Computed values

H/Ge(100)-(2×1) with H-Ge-Ge-H dimers, etch step (*Ge)2(*GeH)Ge• + F2(g) → (*Ge)2(*GeH)GeF + F(g) (the dangling bond taking F from F2), 1.28 nm² surface cell / r2SCAN+rVV10 (remark: other bonds change too) / zero-point correction to the reaction energy (from the separated reactants to the separated products) -0.01 eV
hydroxylated monoclinic HfO₂(1̄11), with 2.3 terminal OH, 2.3 bridging OH and 2.3 H₂O per nm², reaction O-H* + HfCl4 → O-HfCl3* + HCl (first ligand exchange), 1.31 nm² supercell / r2SCAN+rVV10 (remark: other bonds change too) / zero-point correction to the reaction energy (from the separated reactants to the separated products) -0.14 eV
bond-switch-generated a-SiO₂ of normal density, reaction Si-O + HBr → Si-Br + H-O of one molecule with one Si-O bond, a single typical 1.6 Å bond between the attacked Si (bound to 4 O) and the leaving O (bound to 2 Si, bond angle 147°) / r2SCAN+rVV10 (remark: the glass is a bond-switching model; the attacked bond doesn't fully break) / zero-point correction to the reaction energy (from the free gas and the empty glass) 0.15 eV
Si₀.₅Ge₀.₅(100)(2×1) with one Cl per dimer atom, etch step (*Ge)(*Si)GeCl2 + Cl(g) → (*Ge)GeCl3 + *Si• (Cl• breaking the Ge-Si back bond, from the Ge side; once the site has reacted with 1 Cl2), at a site where one Ge atom starts bonded to Cl at 2.18, Cl at 2.27, Si at 2.44, Ge at 2.53 Å, 1.22 nm² cell / r2SCAN+rVV10 (remark: includes the strain of a crowded layer; one random arrangement of the alloy; the path was followed in a higher electronic state; without the halogen atom's spin-orbit coupling) / zero-point correction to the reaction energy (from the separated reactants to the product) 0.04 eV